* vacancy-ordered double perovskite Cl6Cs2Pb: RPBE me* 0.69 m_e
* VZr (Cmmm): vdW-DF-cx (remark: not the ground state) DOS near EF (about ±0.2 eV) 1.762 states/eV per atom, ⟨vF⟩ 3.392 10⁵ m/s, near-EF spin polarization -3.93 %, largest single-site spin moment (m_max) 0.667 μB
* Sr2CaO3 (P-3m1), -1.2% biaxial strain in the (0001) plane: rigid-ion Morse (force field) lowest zone-center optical phonon frequency (negative if imaginary) 111.6 cm^-1
* Sr2TiNbO6 (P4/mmm): SevenNet-0 (machine-learned potential) volume per atom 13 Å³/atom